First-principles data

When Ru2CoAl3 [P4/mmm] is calculated with PBEsol, the E_f is -0.62 eV atom⁻¹.